Calculated properties

monoclinic ZrO<sub>2</sub>, space group P21/c, with Ti substituted on 12.5% of the cation sublattice, zero external stress, random alloy modelled by one Zr<sub>28</sub>Ti<sub>4</sub>O<sub>64</sub> SQS by HSE06 (remark: not checked against measurements) -> theoretical E<sub>gap</sub> (counting any defect levels) 4.68 eV
180° ferroelectric domain wall lying in the (21-30) plane of wurtzite AlN, IDB* inversion domain boundary, kinks every 2½ unit cells, wall step by motion of these kinks, biaxial strain of -4% normal to the c axis by r2SCAN+rVV10 (remark: not checked against measurements; small changes of the gap are unreliable) -> theoretical E<sub>gap</sub> (of a single domain, on the supercell's k-mesh) 5.34 eV, theoretical E<sub>gap</sub> (with the walls, on the supercell's k-mesh) 5.38 eV, ΔE<sub>v</sub> (relative to single domain) -0.05 eV, conduction band offset relative to a single domain -0.01 eV
B-substituted Al<sub>0.67</sub>Sc<sub>0.33</sub>N in the layered hexagonal phase, kept flat, with B at 8.33% cation-site occupancy, Al<sub>28</sub>Sc<sub>16</sub>B<sub>4</sub>N<sub>48</sub> SQS supercell, one configuration, coherent with wurtzite (0001) at +1% biaxial strain by HSE06 on r2SCAN+rVV10 geometries (remark: this method missed its lab check) -> theoretical E<sub>gap</sub> (counting any defect levels) 2.66 eV
coherent rutile TiO<sub>2</sub>/SnO<sub>2</sub> multilayer with periodic (101) stacking, cation planes per layer: 1/1, stress: zero, SG Pc by DD-PBE0 on r2SCAN+rVV10 geometries (remark: not checked against measurements) -> theoretical E<sub>gap</sub> 3.59 eV
2D SnSe (monolayer, SnS prototype), polar input structure, geometry optimized by PBEsol (remark: not checked against measurements; it has no polar well) -> theoretical E<sub>gap</sub> 0.64 eV
anatase cell of 8 TiO<sub>2</sub> units with 2 Ga and 2 Sb occupying Ti positions, most stable arrangement identified, P2 cell fully relaxed at 0 GPa by HSE06 on r2SCAN+rVV10 geometries (remark: not checked against measurements) -> theoretical E<sub>gap</sub> 4.46 eV
layered hexagonal (held flat) Al0.67Sc0.33N with La on 16.7% of the cation sites, clamped to the wurtzite phase's (0001) plane at -2% biaxial strain, one quasi-random Al24Sc16La8N48 cell by r2SCAN+rVV10 (remark: the same calculation in HSE06 missed its lab check) -> theoretical E<sub>gap</sub> (counting any defect levels) 1.84 eV
tetragonal (P42/nmc) ZrO2 with Y on 6.25% of the cation sites and Nb on 6.25% of the cation sites, clamped to the polar phase's (001) plane at -2% biaxial strain, in its own lowest orientation, one quasi-random Zr28Y2Nb2O64 cell by PBEsol (remark: not checked against measurements) -> theoretical E<sub>gap</sub> (counting any defect levels) 3.27 eV